- a-Ga2O3, reaction Ga-O + H2 → Ga-H + H-O of one molecule with one Ga-O bond, at one 1.79 Å bond picked for a low transition state, with the attacked Ga bonded to 4 O, and the leaving O to 2 Ga at an angle of 103° to the bond: transition-state theory on r2SCAN+rVV10 (remark: not checked against measurements; a learned potential made the glass; other bonds change too; may be several orders of magnitude too high; the search is unsure in glasses with a metal; reducing the cations instead may be far more favourable; includes a lasting rearrangement of the glass; no tunnelling or back reaction) log10 per-bond rate (s⁻¹, equilibrated with 1 bar of gas, 25 °C) -1.1
- a-CaMgSi2O6, reaction Mg-O + NH3 → Mg-NH2 + H-O of one molecule with one Mg-O bond, at one 2.19 Å bond picked as typical, with the attacked Mg bonded to 6 O, and the leaving O to 1 Si, 2 Mg and 1 Ca at angles of 93°, 113° and 138° to the bond: transition-state theory on r2SCAN+rVV10 (remark: not checked against measurements; a learned potential made the glass; other bonds change too; the search is unsure in glasses with a metal; no tunnelling or back reaction) log10 per-bond rate (s⁻¹, equilibrated with 1 bar of gas, 400 °C) -7.4, log10 per-bond rate (s⁻¹, equilibrated with 1 bar of gas, 900 °C) -2.2
- a-La2Si2O7, reaction Si-O + H2 → Si-H + H-O of one molecule with one Si-O bond, at one 1.63 Å bond picked for a low transition state, with the attacked Si bonded to 4 O, and the leaving O to 1 Si and 2 La at angles of 99° and 124° to the bond: transition-state theory on r2SCAN+rVV10 (remark: not checked against measurements; a learned potential made the glass; other bonds change too; the search is unsure in glasses with a metal; the highest of 2 saddles; rough, as the saddle's unstable mode wasn't resolved; includes a lasting rearrangement of the glass; a higher saddle may lie on the way; no tunnelling or back reaction) log10 per-bond rate (s⁻¹, equilibrated with 1 bar of gas, 400 °C) -6.1, log10 per-bond rate (s⁻¹, equilibrated with 1 bar of gas, 900 °C) -0.7
- a-Na2Si2O5, reaction Na-O + NH3 → Na-NH2 + H-O of one molecule with one Na-O bond, at one 2.2 Å bond picked for a low transition state and for a low product, with the attacked Na bonded to 3 O, and the leaving O to 1 Si and 2 Na at angles of 87° and 145° to the bond: transition-state theory on r2SCAN+rVV10 (remark: not checked against measurements; a learned potential made the glass; other bonds change too; may be several orders of magnitude too high; the search is unsure in glasses with a metal; includes a lasting rearrangement of the glass; no tunnelling or back reaction) log10 per-bond rate (s⁻¹, equilibrated with 1 bar of gas, 25 °C) -2.4